Simulation summary

formula & symmetry & theory & Debye average elastic wave velocity (v$_{m}$) [km s⁻¹] & longitudinal sound velocity along the fastest direction [km s⁻¹] & speed of the slowest acoustic mode in its slowest direction [km s⁻¹] & polycrystalline acoustic impedance [MRayl] & minimum lattice thermal conductivity at 300 K (Cahill model) [W/mK] \\
\hline
Bi$_{2}$Sb$_{2}$Te$_{3}$Se$_{3}$ & R3m, No. 160 & r2SCAN+rVV10 & 1.81 & 3.53 & 1.36 & 19.8 & 0.35 \\